Simulation summary

formula  space group  system  functional  remark  result
TiMo<sub>2</sub>  Fmmm  uniaxially strained by -1% along [010]  DFT-PBEsol  -  average DOS within approximately ±0.2 eV of the Fermi level 1.054 states/eV per atom; mean Fermi speed 4.560 10⁵ m/s
nickel monoaluminide  Amm2  Amm2 symmetry before relaxation  DFT-PBE  -  average DOS within approximately ±0.2 eV of the Fermi level 0.499 states/eV per atom
Zn<sub>2</sub>PbAs  Pm  -  revPBE  -  average DOS within approximately ±0.2 eV of the Fermi level 0.408 states/eV per atom; mean Fermi speed 8.170 10⁵ m/s
NbMo  Pm-3m  -  WC  -  average DOS within approximately ±0.2 eV of the Fermi level 0.562 states/eV per atom; mean Fermi speed 8.688 10⁵ m/s
YBiTeSe  R3m  -  WC  -  average DOS within approximately ±0.2 eV of the Fermi level 0.525 states/eV per atom; mean Fermi speed 4.540 10⁵ m/s
TiTa2Nb2N5  R3m  at 4 GPa  DFT-PBE  -  average DOS within approximately ±0.2 eV of the Fermi level 0.451 states/eV per atom
Nb<sub>4</sub>VN<sub>5</sub>  C2/m  -  DFT-PBEsol  not the ground state  average DOS within approximately ±0.2 eV of the Fermi level 0.512 states/eV per atom; largest atomic spin magnetic moment 0.000 μ_B
SnMoTe<sub>4</sub>  P-3m1  -  DFT (LDA)  -  average DOS within approximately ±0.2 eV of the Fermi level 0.797 states/eV per atom
MnPO<sub>2</sub>S<sub>2</sub>  Pm  P = 8 GPa  DFT-PBEsol  -  average DOS within approximately ±0.2 eV of the Fermi level 0.258 states/eV per atom; spin polarization near the Fermi level -48.45 %; largest atomic spin magnetic moment 1.916 μ_B
In<sub>2</sub>Al<sub>2</sub>N<sub>3</sub>Sb  P3m1  (0001) in-plane biaxial strain of -3%, no out-of-plane cell relaxation  rev-vdW-DF2  -  average DOS within approximately ±0.2 eV of the Fermi level 0.136 states/eV per atom; elastic strain energy 27.29 meV per atom; average of the two in-plane principal stresses (tension taken as positive) -9.208 GPa
InIO<sub>3</sub>  P6<sub>3</sub>22  lattice fixed to that of LiIO<sub>3</sub>  DFT-PBEsol  -  average DOS within approximately ±0.2 eV of the Fermi level 0.279 states/eV per atom
PbSi<sub>3</sub>C<sub>2</sub>Ge<sub>2</sub>  Cmm2  -  r2SCAN+rVV10  -  average DOS within approximately ±0.2 eV of the Fermi level 0.254 states/eV per atom